Compound & Space group & System & Theory & Computed band-gap energy [eV] \\
\hline
triclinic Ag$_2$CuGeSe$_2$Te$_2$ & P1 & - & HSE06 & 0.0 \\
Au2CuSn4 & C2/m & +1.5% biaxial strain in the (010) plane & r²SCAN & 0.0 \\